DFT results

formula  symmetry  system  theory  ΔE_ads(CO) at the HSE06 level [eV]
CaFeF5(001) surface  P2_1/c  slab: large  the study of adsorption in HSE06 (starting from r2SCAN's structures)  -0.33